Formula	Symmetry	Case	Method	Remark	Result
Cd₂OS	I4̄2d	hole transport	HSE06 with spin–orbit coupling	-	max. power factor/τ (T = 300 K) 8.8 ×10¹⁰ W/(m K² s); max. power factor/τ (T = 600 K) 30 ×10¹⁰ W/(m K² s); max. power factor/τ (T = 900 K) 48 ×10¹⁰ W/(m K² s)
Nb₂Li₈O₉	P1̄	Gd_Li, 2i position, fractional coordinates 0.29, 0.63, 0.05	r²SCAN with HSE06 band edges	further charges may be stable; 4f levels left out	(+2/+1) double donor level below the conduction band 0.79 eV; donor ionization energy (+1/0) 0.51 eV
SmO₂H₂Cl	Pnma	temp. 300 K	DFT (r2SCAN)	-	90% quantile of the κL-weighted phonon frequency distribution for a 100 nm grain size 302 1/cm
Cs8Au3Cl4F	R-3m	-	r²SCAN+rVV10	-	electric field gradient Vzz at Au -1.69 ×10²¹ V/m²; η of the EFG at Au 0.68; unsigned quadrupole coupling constant (QCC) of Au 22.3 MHz; Au NQR frequency ν_NQR (highest line) 12.0 MHz; η of the EFG at F 0.00
Al₇Au₃Sm	R3̄c	-	DFT (r2SCAN)	-	electric field gradient Vzz at Au -6.24 ×10²¹ V/m²; η of the EFG at Au 0.83; unsigned quadrupole coupling constant (QCC) of Au 82.6 MHz; Au NQR frequency ν_NQR (highest line) 45.8 MHz
Al₈Cr₄Lu	I4/mmm	-	r²SCAN with spin–orbit coupling	-	MAE/V -0.26 MJ/m³
FeIr4Zn2Ge	P4/mmm	-	r²SCAN with spin–orbit coupling	-	orbital moment of Fe for c-axis magnetisation 0.088 Bohr magnetons; orbital moment of Ir for c-axis magnetisation 0.016 Bohr magnetons; orbital moment of Ge for c-axis magnetisation -0.002 Bohr magnetons; μ_orb of Fe (spins ∥ a) 0.092 Bohr magnetons; μ_orb of Ge (spins ∥ a) -0.001 Bohr magnetons
LaIrAl4	Cmcm	-	DFT (r2SCAN)	-	electric field gradient Vzz at Ir 9.01 ×10²¹ V/m²; η of the EFG at Ir 0.39
AuAlSe2	Ibam	-	r²SCAN+rVV10	-	electric field gradient Vzz at Au -39.2 ×10²¹ V/m²; η of the EFG at Au 0.27; unsigned quadrupole coupling constant (QCC) of Au 518 MHz; Au NQR frequency ν_NQR (highest line) 262 MHz
WLa₆O₁₂	R3̄	La_W, at the chemical potential limit most favorable to the defect	r²SCAN with HSE06 band edges	further charges may be stable	charge-state -2 formation energy (EF at the VB maximum) 5.69 eV; charge-state -3 formation energy (EF at the VB maximum) 6.78 eV
V₃BiPb₃O₁₂	Cc	single point on the r2SCAN geometry	evGW0	-	calculated E_gap 4.6 eV
Sc₂La₂Ge₂N	I4/mmm	-	DFT (r2SCAN)	-	energy above the hull (EAH) 0.0 meV per atom; cohesive energy per atom 5.40 eV/atom; density of states at the Fermi level 0.28 per eV per atom; bare linear specific-heat coefficient γb 4.62 mJ/(mol K²)
low-temperature WLa₂O₆	-	Nb_W, 4a position (0.05, 0.73, 0.82), optimal growth conditions for forming this defect	r²SCAN with HSE06 band edges	-	charge-state 0 formation energy (EF at the VB maximum) 1.55 eV; charge-state -1 formation energy (EF at the VB maximum) 2.59 eV
Ruddlesden-Popper Sr2TiO4	I4/mmm	Nb on Ti's site, in the growth that favours it most	r²SCAN with HSE06 band edges	further charges may be stable; Its formation energy is below zero at every Fermi level, so either the crystal takes up this defect in bulk, or a competing phase that would limit it isn't listed	charge-state +1 formation energy (EF at the VB maximum) -3.62 eV; charge-state 0 formation energy (EF at the VB maximum) -0.11 eV
Zr8CoNi2	I4/mmm	-	r²SCAN with spin–orbit coupling	-	Co orbital moment for magnetization along [0 1 0.04] 0.048 Bohr magnetons; Ni orbital moment for magnetization along [0 1 0.04] 0.023 Bohr magnetons; μ_orb of Co (spins ∥ a) 0.047 Bohr magnetons; μ_orb of Ni (spins ∥ a) 0.023 Bohr magnetons
RbHgO₃C₃N₃	Pnma	-	r²SCAN shifted to the HSE06 gap	-	threshold energy for direct absorption of 10 per micrometer 5.25 eV
Au₂Pd₅Mg	Pbam	197Au Mössbauer spectrum	DFT (r2SCAN)	-	quadrupole splitting (QS) at the Au site -0.59 mm/s; electric field gradient Vzz at Au -5.50 ×10²¹ V/m²; η of the EFG at Au 0.20
Ir₂MgY₂	Immm	-	DFT (r2SCAN)	-	electric field gradient Vzz at Ir -31.2 ×10²¹ V/m²; η of the EFG at Ir 0.29; unsigned quadrupole coupling constant (QCC) of Ir 615 MHz; Ir NQR frequency ν_NQR (highest line) 312 MHz
La(H₂PO₂)₃ (lanthanum hypophosphite)	P1̄	temp. 300 K	DFT (r2SCAN)	-	Γ_4ph as a percentage of Γ_total for heat-carrying phonons 8; coherence contribution to lattice thermal conductivity in percent 15
PrOBr (praseodymium oxybromide)	P4/nmm	N_O, at the chemical potential limit most favorable to the defect	r²SCAN+rVV10 with HSE06 band edges	-	charge-state 0 formation energy (EF at the VB maximum) 1.74 eV
Al₀.₈Nb₀.₂O₁.₇/Si heterojunction	-	-	DFT (r2SCAN)	a learned potential made the glass; this method failed its lab check	gate dielectric density 3.214 g cm⁻³; relative permittivity of the insulating film at optical frequencies 2.945
AuSr₂Ba₂	P4/mmm	197Au Mössbauer spectrum	DFT (r2SCAN)	-	quadrupole splitting (QS) at the Au site 0.96 mm/s; electric field gradient Vzz at Au 9.00 ×10²¹ V/m²; η of the EFG at Au 0.00
lacunar spinel Mo₄GaSe₈	-	-	DFT (r2SCAN)	-	calculated E_gap 0.4 eV
ordered AlAs₀.₅P₀.₅	I4̄2d	-	DFT (r2SCAN)	-	ordinary index of refraction no (E ⊥ c) 2.796; nc 2.795